We ran LDA on MgY2SnO6 [#148] and found that its heat of formation is -3.11 eV per atom.
We ran LDA on PbZn4Se3Te2 [#160] (remark: doubtful: it includes the strain energy of another functional's geometry) and found that its heat of formation is -0.42 eV per atom.